First-principles data

- monoclinic Li2SnO3 (C2/c): r²SCAN, of the electrons alone, at long wavelengths refraction index 1.848, double refraction 0.115